r2SCAN gives V$_2$MoMn$_3$ [P4/mmm] a ρλ along the worst axis of 11.4 ×10⁻¹⁶ Ω m² and a spin polarisation of the current of 14 %.

r2SCAN gives Mg$_3$RhCu$_2$ [P$\bar{3}$m1] a ρλ along the worst axis of 9.19 ×10⁻¹⁶ Ω m².

r2SCAN predicts that Sr6Pd2PtN [P21/c] has a ρλ along the worst axis of 42.9 ×10⁻¹⁶ Ω m².

r2SCAN predicts that YSc$_2$Cu$_9$ [R$\bar{3}$m] has a ρλ along the worst axis of 11.5 ×10⁻¹⁶ Ω m².